Computed values

## MoPt$_5$Cu$_4$(101) surface in P4/mmm, no. 123, 10.9 Å film
optPBE-vdW results
work function φ: 5.2 eV

## Zr$_4$CuGa(101) surface in P4/mcc, no. 124, 4.1 Å film
PBEsol results
work function φ: 3.7 eV

## Ni2Si in P-62m, (10-10) surface, 5.5 Å film
r2SCAN results
work function φ: 5.0 eV
experiment: Ni2Si (Pnma): work function = 4.94 eV

## YAl, (001) surface slab, about 11 Å thick, with Ga for the outermost Al
HISS results
work function φ: 3.4 eV

## HfAu$_2$Zn(110) surface in Fm$\bar{3}$m, no. 225, 9.2 Å film
HSE06 results
work function φ: 4.5 eV

## LaRhAl$_2$(001) surface in Cmcm, no. 63, 10.9 Å film
v2-sregTM results
work function φ: 4.0 eV

## TaCoNi in I4mm, (100) surface, 4.7 Å film
MVS results
remark: doubtful
work function φ: 4.3 eV

## MnFeGe(010) surface in Pmmn, no. 59, 9.4 Å film
r2SCAN results
work function φ: 4.5 eV

## RuWO$_5$(110) surface in Pmma, no. 51, 6.7 Å film
N12 results
work function φ: 5.4 eV

## LaRhNiSi$_2$(100) surface in I$\bar{4}$m2, no. 119, 8.1 Å film
LDA results
work function φ: 4.1 eV

## AuAgIn(110) surface in I4mm, no. 107, 4.5 Å film
PBEsol results
work function φ: 4.3 eV

## ZrTaSi(001) surface in I4/mmm, no. 139, 21.9 Å film
HSE06 results
work function φ: 3.0 eV

## Rh$_3$CuZn$_2$(010) surface in Cmmm, no. 65, 12.6 Å film
r2SCAN results
work function φ: 4.9 eV

## LaNiGe2 in Pnma, (010) surface, 10.5 Å film
r2SCAN results
work function φ: 3.8 eV

## CaPtGa(11$\bar{2}$0) surface in P$\bar{6}$m2, no. 187, 8.6 Å film
r2SCAN results
work function φ: 3.7 eV

## Pt$_8$PdAl$_2$(001) surface in C2/m, no. 12, 5.9 Å film
r2SCAN results
work function φ: 5.0 eV